DFT results

Formula	Space group	Case	Functional	Remark	Result
CdPt2In	Pmm2	-	HSE06	-	density of states within about 0.2 eV of the Fermi level 0.243 states/eV per atom; mean Fermi velocity 12.49 10⁵ m/s
PtMoHf2	P4/mmm, no. 123	-	r²SCAN	-	density of states within about 0.2 eV of the Fermi level 0.668 states/eV per atom; mean Fermi velocity 4.260 10⁵ m/s; Drude plasma energy (mean over directions) 4.955 eV; Drude plasma energy (in the basal plane) 5.296 eV; Drude plasma energy (along c) 4.191 eV; resistivity times mean free path, ρλ (mean over directions) 11.60 10⁻¹⁶ Ω m²
AuMoZr2	Fm-3m, no. 225	(001) plane strained biaxially by +1%	PET-OMat-S (machine-learned potential)	-	lowest optical phonon at the zone centre (negative if imaginary) 120.5 cm⁻¹
Ga2AuZr	P4/mmm, no. 123	-	PBEsol	-	lowest optical phonon at the zone centre (negative if imaginary) 67.16 cm⁻¹
thortveitite-type indium digermanate	-	-	PBEsol	doubtful: the result may have an error that comes from the set-up or the analysis	lowest optical phonon at the zone centre (negative if imaginary) -65.98 cm⁻¹
1T-HfSe2	P-3m1	+1.6% uniaxial strain along [1-100]	r2SCAN+D3(BJ)	-	volume 25.5 Å³ per atom
Zr2GeC	R3m, no. 160	-	PBEsol	without LO-TO splitting	highest zone-center phonon 577 cm⁻¹
Ga2B2AsPSb2	C2, no. 5	-	PBEsol	-	formation energy 0.06 eV per atom
cobalt metastannate	R-3, no. 148	-	PBEsol+DMFT	-	largest lasting moment of a d shell in the paramagnet 2.888 μB; largest instantaneous moment of a d shell 2.909 μB
CdMg3O4	C2/m, no. 12	constrained to the Mg3ZnO4 lattice	HSE06+BSE	-	binding energy of the lowest direct exciton 0.461 eV; refractive index at 589 nm with excitons 1.865
B2 rhodium aluminide	Pm-3m, no. 221	(111) plane strained biaxially by -2%	LDA	-	lowest optical phonon at the zone centre (negative if imaginary) 275.6 cm⁻¹
Sn7Ge3PbSi	P3m1, no. 156	-	r²SCAN	-	volume 31.2 Å³ per atom
Ba3SrH4N4	Imm2	-	r²SCAN	-	electron effective mass 0.36 electron masses
Sn2SrBaS4	P2/m, no. 10	-	PBEsol	-	formation energy -1.27 eV per atom
vanadium monoboride	I4_1/amd, no. 141	-	HSE06	-	density of states within about 0.2 eV of the Fermi level 0.245 states/eV per atom
TiPt2S2Se4	P3m1	-	GFN1-xTB (tight binding)	doubtful: it relaxed to a cell whose proportions differ from the given one's by over 8%	volume 17.9 Å³ per atom